Simulation summary

ZrSiO4 (F-43m), on the lattice of TiSiO4 / PBEsol / c11: 170.4 GPa / c12: 174.4 GPa / c44: -3.66 GPa
SnO2 (P4_2/nmc) / PET-OMat-S+D3(BJ) (machine-learned potential) (remark: doubtful: the cell is unstable against strain in DFT) / c11: 247.2 GPa / c12: 238.0 GPa / c13: 71.31 GPa / c33: 182.7 GPa / c44: -16.06 GPa
MnGa2Si (Fm-3m), on the lattice of Ni2MnSi / PET-OMat-S (machine-learned potential) / c11: 29.94 GPa / c12: 299.6 GPa / c44: 65.33 GPa
Ni (Im-3m) / LDA (remark: doubtful: the cell is unstable against strain in DFT) / c11: 226.0 GPa / c12: 267.2 GPa / c44: 176.2 GPa
AlW (P4/mmm) / LDA (remark: doubtful: the cell is unstable against strain in DFT) / c11: 446.6 GPa / c12: 90.18 GPa / c13: 133.2 GPa / c33: 330.0 GPa / c44: 88.85 GPa
ZrBaS3 (P3m1) / MACE-MPA-0 (machine-learned potential) / c11: 45.70 GPa / c12: 99.93 GPa / c13: 45.66 GPa / c33: 71.32 GPa / c44: 32.71 GPa
SnZn2Hg (F-43m) / PET-OMat-S (machine-learned potential) / c11: 29.80 GPa / c12: 44.87 GPa / c44: -36.65 GPa
HgPb2STe2 (P3m1), on the lattice of Cd2HgSTe2 / PBEsol / c11: 37.33 GPa / c12: 44.13 GPa / c13: 43.55 GPa / c33: 73.42 GPa / c44: -53.79 GPa
Al2NP (P3m1) / PBEsol / c11: 182.8 GPa / c13: 67.37 GPa / c33: 254.6 GPa / c44: 48.74 GPa
CsBaI3 (Pm-3m), on the lattice of CsPbI3 / SevenNet-0+D3(BJ) (machine-learned potential) / c11: 59.21 GPa / c12: 8.69 GPa / c44: -1.56 GPa
SnPbSb2 (R3m) / MACE-MPA-0 (machine-learned potential) / c11: 33.64 GPa / c12: 24.33 GPa / c13: 22.84 GPa / c33: 36.44 GPa / c44: -0.27 GPa
NbTiO4 (P-4m2) / SevenNet-l3i5 (machine-learned potential) / c11: 275.1 GPa / c12: 232.7 GPa / c13: 70.04 GPa / c33: 190.7 GPa / c44: -360.0 GPa